1. Bi3Sb3Se2Te7 (P3m1), S substituting for Te (S(Te)) (site 7 of 7), substitution level 1/21: r²SCAN0 theoretical widest DOS gap near the Fermi level E_F 1.331 eV, theoretical occupied-unoccupied gap 1.331 eV
2. ordered Hf0.5Zr0.5S2 (C2/c), neutral S self-interstitial (S(i)), 36-atom simulation cell: DSH theoretical widest DOS gap near the Fermi level E_F 2.043 eV, theoretical occupied-unoccupied gap 2.043 eV
3. NbFe4Pd (F-43m), neutral Fe-on-Pd antisite, 24-atom cell: r²SCAN+rVV10 density of states within about 0.4 eV of the Fermi energy 0.737 states/eV per atom, degree of spin polarisation around E_F -45.04 %, net μ_spin per cell 37.99 Bohr magnetons, maximum atom-resolved spin moment 3.116 Bohr magnetons
4. Y2Pt6P (R-3m): PBEsol density of states within about 0.2 eV of the Fermi energy 0.319 states/eV per atom, VRH shear modulus G 70.57 GPa, Young's modulus (Voigt–Reuss–Hill average) 189.0 GPa, second-order elastic constant C11 306.8 GPa, second-order elastic constant C12 129.9 GPa, second-order elastic constant C13 149.5 GPa